First-principles data

Calculations on an F atom (bonded to Si, and to Hf of the surface) of intact adsorbed SiF2 on non-crystalline HfO$_2$ carrying 6.7 OH per nm² of surface (surface coverage 0.84 nm⁻²) with HSE06 ΔSCF on r2SCAN+rVV10 geometries (remark: not checked against measurements; one small patch, and a learned potential made the glass) yield a F 1s core-electron binding energy shift (ΔCEBE) relative to F bound to Si in an isolated SiF$_2$ molecule of -2.83 eV.